Computed values

compound	symmetry	case	method	remark	result
4H-silicon carbide	-	magnesium incorporated on the silicon sublattice paired with scandium incorporated on the silicon sublattice (Mg$_{Si}$–Sc$_{Si}$), 4H polytype, charge +1, spin 2, on the hexagonal site of Si and the quasi-cubic site of Si, about Cs symmetry, nucleus: Sc with 5 C at 2.09 to 2.87 Å, part of the defect, 2.16 Å from the atom with the most spin	DD-PBE0 on HSE06 geometries	not checked against measurements; the ground state is unsure; the sign means little, as η is near 1	eQV_zz/h at the ⁴⁵Sc nucleus 17.3 MHz
bare (010)-oriented β-Ga$_{2}$O$_{3}$ surface	-	Cl atom (bonded to Mo, and to Ga of the surface; one of 2 alike) of intact adsorbed MoO2Cl2, at a coverage of 0.73/nm²	r²SCAN ΔSCF on r²SCAN+rVV10 geometries	not checked against measurements; the surface is metastable, as it has a lower form; at best metastable, as a reacted form is lower	Cl 2p3/2 binding energy minus that of Cl bonded to Mo in gaseous MoO$_{2}$Cl$_{2}$ -1.92 eV; Cl 2p3/2 CLS in the initial-state approximation, relative to Cl bonded to Mo in isolated MoO$_{2}$Cl$_{2}$ molecules -0.56 eV; screening contribution to the Cl 2p3/2 binding energy shift with respect to Cl bound to Mo in gaseous MoO$_{2}$Cl$_{2}$ -1.36 eV
W_Sc at the Al$_{3}$Sc(111)//Ti(0001) CSL interface	-	1 solute per 0.87 nm², 1:4 surface unit cell match, twist angle 0°, Ti strain -1.6% and -1.6%	DFT-r2SCAN	not checked against measurements; an idealized interface, with no sites tried inside the Ti	impurity segregation energy at the most favourable site with respect to a substitutional lattice site in bulk Al$_{3}$Sc (negative = exothermic) -1.19 eV
Mo(110)-(2×1)-O with O in threefold hollows at half-monolayer coverage	-	band of the antisymmetric Mo-O stretch of O bonded to three Mo and Si (the lower in wavenumber of 2 such; one mode per cell) at the reacting site after the step SiMe3(NMe2) → SiMe3* + NMe2*, 1.1 nm² supercell	DFT-PBEsol	not checked against measurements; the product may have lower forms	integrated IR absorption intensity per cell, polarised along the surface normal 0.3 km/mol
ligand redistribution GeH$_{2}$(CH$_{2}$CH$_{3}$)$_{2}$(g) + Zn(C$_{2}$H$_{5}$)$_{2}$(g) → GeH(CH$_{2}$CH$_{3}$)$_{3}$(g) + ZnH(C$_{2}$H$_{5}$)(g)	-	-	ωB97M-V//ωB97X-D3(BJ)	not checked against measurements	heat of reaction ΔH at 298 K -16.7 kJ/mol; reaction Gibbs energy Δ$_{r}$G at 100 °C and 1 bar -10.9 kJ/mol; reaction Gibbs energy Δ$_{r}$G at 200 °C and 1 bar -9.7 kJ/mol; reaction Gibbs energy Δ$_{r}$G at 300 °C and 1 bar -8.5 kJ/mol; reaction Gibbs energy Δ$_{r}$G at 400 °C and 1 bar -7.5 kJ/mol
fluorinated wurtzite ZnO(10-10), with 11.9 F per nm²	-	Cl atom (in Cl3Si; bonded to Si; one of 3 alike) of reacted SiCl4 (split into Cl3Si (on O) and Cl (on Zn)), coverage 0.75 per nm²	r²SCAN on r²SCAN+rVV10 geometries	the surface is metastable, as it has a lower form; other products may be lower	Bader effective charge of chlorine in the ground state -0.72 e; Bader charge of Cl with the core hole (hole charge included) 0.02 e; change in adsorbate Bader electron population from the ground state to the core-hole state (overestimates electron transfer) 0.16; initial-state Cl 2p3/2 CLS range over like atoms (max − min) 0.24 eV
hydroxylated bixbyite In$_{2}$O$_{3}$(111) with 3.4×10¹⁴ cm⁻² bridging OH groups	-	reaction O-H* + O-InMe2* → (O)2InMe* + CH4 (later ligand exchange; following O-H* + InMe3 → O-InMe2* + CH4; the grafted In is bonded to one O and one OH of the surface), surface cell area 1.78 nm²	r²SCAN+rVV10	not checked against measurements	reaction energy including product desorption, at the best site found 0.34 eV
step Ir(CH$_{2}$CHCH$_{2}$)(CO)$_{3}$* + O* → Ir(CH$_{2}$CHCH)(CO)$_{3}$* + OH* on Ir(111) with a preadsorbed O coverage of 7.4 nm⁻²	-	1.61 nm² surface supercell	optB88-vdW//rev-vdW-DF2	the same calculation in rev-vdW-DF2 missed its lab check on clean surfaces' barriers; a ligand is bound by another atom than usual; an adsorbed state may be short-lived; the barrier may be far too high, as the path may not begin at the reactant's lowest pose	activation barrier with respect to the separately adsorbed reactants 1.63 eV
clean monoclinic ZrO$_{2}$($\bar{1}$11) surface	-	band of the Mo-Cl stretch of Cl bonded to Mo (one mode per cell) at the reacting site after the step MoO2Cl2 → MoO2Cl* + Cl*, 1.3 nm² supercell	rev-vdW-DF2	not checked against measurements; the product may have lower forms	integrated IR absorption intensity per cell, polarised along the surface normal 23 km/mol
amorphous In-Ga-Zn oxide (In:Ga:Zn = 4:1:1)	-	In atom (bonded to 6 O at 2.13 to 2.35 Å), defect-free, quenched sample 7	HSE06 on r²SCAN geometries	such values missed their lab check, which had only other elements; a learned potential made the glass	indium-115 quadrupolar coupling C_Q -128 MHz
a Si dangling bond (backed by three N) with added O near the interface of Si3N4 on the polar faces of Al0.25Ga0.75N	-	1.0 Å into the amorphous Si3N4 from interface 2, the N face, (000-1), of Al0.25Ga0.75N against Si3N4	DFT-HSE06	one site in one model; shallow levels aren't counted; a lower structure may be missing; the passivant also bonds to other atoms; its rebonding leaves an atom further out short of a bond	equilibrium charge state with E$_{F}$ = E$_{VBM}$ of Al$_{0.25}$Ga$_{0.75}$N 1 e; stable charge state for the Fermi level at the Al$_{0.25}$Ga$_{0.75}$N conduction band minimum -1 e
solid Nd(iPr-guan)3	-	molecular crystal, space group C2/c, 4 formula units per primitive cell	PBE0-D4//rev-vdW-DF2	the same calculation in rev-vdW-DF2 missed its lab check on differences between like compounds	static-lattice sublimation energy 120.8 kJ/mol; enthalpy of sublimation at 298 K, estimated as the static sublimation energy minus 2RT 115.9 kJ/mol; D4 contribution to ΔE$_{sub}$ (static) 156.9 kJ/mol
amorphous Ga-Zn-O with Ga:Zn = 1:1	-	O atom (bonded to 2 Ga and 1 Zn; 3.59 Å from the defect) at an O vacancy holding one H (charge +1; as H on metal; the missing O was bonded to 1 Ga and 2 Zn; nearest metals Zn at 1.6 Å, Zn at 1.9 Å, Ga at 2.8 Å, Ga at 3.2 Å and Ga at 3.4 Å)	DFT-r2SCAN	such values missed their lab check; a learned potential made the glass; includes a lasting rearrangement of the glass	¹⁷O NMR quadrupolar coupling parameter C_Q 5.64 MHz; asymmetry η$_{Q}$ of the quadrupole coupling tensor 0.38
beta-Si3N4	P63/m	interstitial H next to interstitial H, net spin 0 μB at charge +2 and 1 μB at charge +1	r²SCAN + one-dimensional multiphonon theory with HSE06 coupling	one charge is never the lowest (negative U); the pair isn't bound at some charges; one vibration describes it poorly; from an extrapolated curve; other routes probably dominate; such values missed their lab check badly, and real capture can be far faster	direct nonradiative multiphonon electron capture cross section at T = 300 K, initial charge state +2 5.2e-15 cm²
ordered Hf$_{0.5}$Zr$_{0.5}$O$_{2}$	Pc, No. 7	tungsten incorporated on the hafnium sublattice paired with a hafnium-site vacancy (W$_{Hf}$–V$_{Hf}$), polar orthorhombic phase, Hf and Zr in alternate (001) planes, charge -3, spin 1/2, about C1 symmetry, nucleus: Zr with 7 O at 2.03 to 2.26 Å, 3.42 Å from the atom with the most spin	PBEsol on HSE06 geometries	hardly checked against measurements for such a metal; the isotropic part lacks core polarization	axial hyperfine parameter b of ⁹¹Zr (defined by A∥ = a + 2b) -0.76 MHz
amorphous In-Ga-O with In:Ga = 1:5	-	H atom (neighbours Ga at 1.59 Å (which has 4 O), Ga at 1.87 Å (4 O); nearest O at 2.28 and 2.57 Å) at an O vacancy holding one H (charge +1; as H on metal; the missing O was bonded to 3 Ga; nearest metals Ga at 1.8 Å, Ga at 2.0 Å, Ga at 2.1 Å, Ga at 3.1 Å and Ga at 3.6 Å)	DFT-r2SCAN	such values missed their lab check, which had only other elements; a learned potential made the glass	²H C_Q 0.089 MHz; asymmetry η$_{Q}$ of the quadrupole coupling tensor 0.14